Calculated properties

## WOF4 adsorbed on W(110)
detailed balance with unit sticking on rev-vdW-DF2 results
remark: this method missed its lab check on binding energies
log₁₀ of the desorption rate coefficient in s⁻¹ at 200 °C: -12.5
log₁₀ of the desorption rate coefficient in s⁻¹ at 300 °C: -7.3
log₁₀ of the desorption rate coefficient in s⁻¹ at 400 °C: -3.7

## C2H4 adsorption on Si-terminated MnP-type RhSi(011), axes ordered b < a < c
detailed balance with unit sticking on rev-vdW-DF2 results
remark: this method missed its lab check on binding energies
log₁₀ of the desorption rate coefficient in s⁻¹ at 200 °C: 6.6
log₁₀ of the desorption rate coefficient in s⁻¹ at 300 °C: 8.4
log₁₀ of the desorption rate coefficient in s⁻¹ at 400 °C: 9.7